| Crystal | Space group | Case | Theory | Remark | Result |
|---|---|---|---|---|---|
| reaction Ga(CH3)3(g) + SiH2Cl2(g) → Ga(SiHCl2)(CH3)2(g) + CH4(g) | - | - | ωB97X-D3(BJ) | - | d(Ga–Si) of the new bond in the first product 2.40 angstrom; Ga–Si Mayer bond order in the first product (new bond) 0.84; Hirshfeld charge q(Ga) in the first product 0.44 e; H-C bond length in the second product (bond formed by the reaction) 1.10 angstrom; BO_Mayer(H–C) of the new bond in product 2 1.00 |
| monoclinic ZrO2 | P21/c | Ca migration by the interstitial mechanism, path: the lowest for long-range travel within one plane, charge +2 | GGA-PBEsol | a rival form or path lies close; not checked against measurements | lowest principal component of the activation elastic dipole tensor, transition state minus the orientation average of the ground state (positive if the crystal expands) 3.8 eV; intermediate principal component of the activation elastic dipole, saddle point minus orientation-averaged ground state (positive if it expands the crystal) 4.3 eV; largest eigenvalue of ΔPij = Pij(saddle) − ⟨Pij(ground state)⟩ averaged over orientations (positive for lattice expansion) 11.2 eV |
| N_O in amorphous Ga-Zn oxide (Ga:Zn = 5:1) | - | on a threefold-coordinated O site with Ga neighbors at 1.84, 1.92 and 1.96 Å in the pristine host | DD-PBE0 | a learned potential made the glass; not checked against measurements, and a related check on crystals missed; one site in one model | V_O filling energy per ½N2 (charge 0 vacant, -1 occupied, εF at the CBM, negative if energy is released) -1.60 eV; V_O filling energy per ½N2 (charge +2 vacant, -1 occupied, εF at the CBM, negative if energy is released) -2.96 eV |
| a-Si3N4 with 4.3 NH2/nm² and 4.3 NH/nm² | - | reaction [C2H3O2]* + Hf(OiPr)4 → OiPr* + [C2H3O2]Hf(OiPr)3 (Hf(OiPr)4 = tetraisopropoxohafnium) at a full inhibitor layer of acetic acid (bound by AcOH + NH2* → C2H3O2* + NH3; 4.3 per nm²), supercell area 1.16 nm², p_gas = 10 Pa | transition-state theory on rev-vdW-DF2//r2SCAN+rVV10 | not checked against measurements; crowded by its periodic images; its edge-sharing tetrahedra may be unusually reactive; one patch of a glass that a learned potential made; the slab has a lower form; with estimated vibrations | lg(r_net / s⁻¹) per site, competing pathways excluded, T = 150 °C -28.0; lg(r_net / s⁻¹) per site, competing pathways excluded, T = 250 °C -24.0; lg(r_net / s⁻¹) per site, competing pathways excluded, T = 350 °C -21.2 |